formula	symmetry	theory	result
rhombohedral cesium hexafluoroosmate(V)	R-3	r2SCAN shifted to the HSE06 gap	long-wavelength refractive index 1.58; high-frequency dielectric constant 2.49; 589 nm refractive index 1.60; double refraction at long wavelengths 0.013; birefringence at 589 nm 0.013; V$_d$ 44
rhombohedral LiPb$_2$GaCl$_6$	R3	r2SCAN shifted to the HSE06 gap+SOC	n(E ⊥ c) at 589 nm 2.16; n (E ∥ c, λ = 589 nm) 2.13